Y4CoNi3 in Pmm2 by r²SCAN => mean Bader charge on yttrium atoms 1.49 e, mean Bader charge on cobalt atoms -1.43 e, mean Bader charge on nickel atoms -1.51 e
La3YPt8 in R3m by r²SCAN => mean atomic volume 19.6 Å3/atom
MgZr$_{4}$Co$_{5}$ in P4/mmm by r²SCAN => plasma frequency 3.21 eV, square root of the mean-square Fermi velocity 3.44 ×10⁵ m/s, ρ$_{0}$ × λ 19.1 ×10⁻¹⁶ Ω m², minimum plasma energy ħω_p 2.01 eV, Drude plasma energy (maximum over directions) 3.66 eV, resistivity × MFP along the best axis 14.7 ×10⁻¹⁶ Ω m²
Nb$_{6}$C$_{5}$O in C2/m by r²SCAN => E$_{f}$ -0.90 eV per atom
Sr2PdAlO6 in I4/m by r²SCAN => plasma frequency 1.95 eV, square root of the mean-square Fermi velocity 1.90 ×10⁵ m/s, ρ$_{0}$ × λ 25.8 ×10⁻¹⁶ Ω m², minimum plasma energy ħω_p 1.85 eV, Drude plasma energy (maximum over directions) 2.12 eV, resistivity × MFP along the best axis 21.9 ×10⁻¹⁶ Ω m²
C$_{14}$H$_{26}$Cl$_{8}$Cu$_{2}$N$_{4}$O$_{2}$ in P$\bar{1}$ by r2SCAN+rVV10 => n-type DOS effective mass 18 mₑ, CB effective density of states at 300 K 1.9e+21 per cm³, gap to the next-higher conduction band in the same spin channel 1.34 eV, hole DOS mass m$_{dh}$ 14 mₑ, effective density of states in the valence band at 300 K 1.3e+21 per cm³, energy separation to the next valence band of the same spin 0.20 eV
La$_{2}$Pd$_{8}$Sb in Amm2 by r²SCAN => electronic density of states at the Fermi level N(E$_{F}$) 0.38 per eV per atom
YMg$_{5}$Ag$_{2}$ in Immm by r²SCAN => shear modulus μ 24.0 GPa, Young modulus 62.4 GPa, Poisson's ratio 0.30, crystal density 4.02 g cm⁻³, bulk modulus (K) 50.0 GPa, elastic anisotropy index Aᵁ 3.2
Li$_{2}$CdSiS$_{4}$ in Pmn2$_{1}$ by r²SCAN => stiffness matrix element C$_{44}$ 16.1 GPa, stiffness matrix element C$_{55}$ 17.6 GPa, stiffness matrix element C$_{66}$ 16.1 GPa
MgZnGa6 in P4/mmm by r²SCAN => interband imaginary permittivity ε″ at 0.5 eV 88, interband imaginary permittivity ε″ at 0.75 eV 99, interband imaginary permittivity ε″ at 1 eV 61, interband imaginary permittivity ε″ at 1.25 eV 48, interband imaginary permittivity ε″ at 1.5 eV 56, interband imaginary permittivity ε″ at 2 eV 38
Pd$_{4}$PtBi$_{2}$ in C2/m by r²SCAN => nearest-neighbour Pd–Bi distance 2.77 Å, shortest Pd–Pd distance 2.80 Å, nearest-neighbour Pt–Bi distance 2.88 Å
C8H16N2O6 in P21/c by HSE06 => theoretical direct gap E$_{g}$^dir 4.57 eV, theoretical E$_{g}$ (with SOC) 4.57 eV
CaMnF$_{5}$ in C2/c by r2SCAN+U => stiffness matrix element C$_{11}$ 160 GPa, stiffness matrix element C$_{12}$ 22.0 GPa, stiffness matrix element C$_{13}$ 55.2 GPa, stiffness matrix element C$_{22}$ 133 GPa, stiffness matrix element C$_{23}$ 60.7 GPa, stiffness matrix element C$_{33}$ 96.8 GPa
K$_{2}$CaCd$_{2}$O$_{4}$ in C2/m by r²SCAN => size of the Ca NMR quadrupolar coupling C$_{Q}$ 2.51 MHz, highest NQR transition frequency for Ca 0.498 MHz, principal component of the electric field gradient at the cadmium site -20.0 ×10²¹ V/m², η of the EFG at Cd 0.30
TiRhPdAl in I-4m2 by r²SCAN => stiffness matrix element C$_{11}$ 243 GPa, stiffness matrix element C$_{12}$ 171 GPa, stiffness matrix element C$_{13}$ 164 GPa, stiffness matrix element C$_{33}$ 264 GPa, stiffness matrix element C$_{44}$ 87.6 GPa, stiffness matrix element C$_{66}$ 140 GPa
MoNiP$_{2}$ in P6$_{3}$/mmc by r²SCAN => optical reflectivity R at 450 nm 51 %, optical reflectivity R at 550 nm 48 %, optical reflectivity R at 633 nm 49 %, optical reflectivity R at 650 nm 49 %